formula, system, functional, remark, areal density of contacts from the film's Hf to the electrode's Rh [per nm²], shortest length of contacts from the film's Hf to the electrode's Rh [Å], mean length of contacts from the film's Hf to the electrode's Rh [Å]
polar o-phase (Pca21) Hf0.5Zr0.5O2 (111) layer between two grounded Rh (111) contacts, "6 cation planes thick, ordered alloy, fcc Rh strained to fit the film, abrupt single-domain model, polarization counted from cubic fluorite, with 1/2 H added for each outermost cation at its top interface, polarized toward the top interface, at the interface that the polarization points away from", r2SCAN+rVV10, not checked against measurements, 15.5, 2.95, 3.39